Computed values

rev-vdW-DF2 run on oxygen adatom on fluorine-precovered rhodium (111) (11.9 × 10¹⁴ F atoms/cm²), in-plane cell area 1.01 nm² finished: shortest bond from adsorbate O to surface Rh = 1.95 Å